Computed values

Formula  Symmetry  System  Method  Result
TiBe  Pm-3m  -  DFT (r2SCAN)  density 3.76 g/cm³; energy above competing phases 27 meV/atom; cohesive energy 4.40 eV/atom; states at Fermi level 0.24 per eV per atom
Al2C  R-3m  no spin  DFT (r2SCAN)  density 2.76 g/cm³; cohesive energy 4.96 eV/atom; states at Fermi level 0.16 per eV per atom
SrZr2NbN5  C2/m  -  DFT (r2SCAN)  density 6.08 g/cm³; energy above competing phases 5 meV/atom; cohesive energy 6.36 eV/atom
NdYSc2O6  P42/nmc  -  DFT (r2SCAN)  density 5.46 g/cm³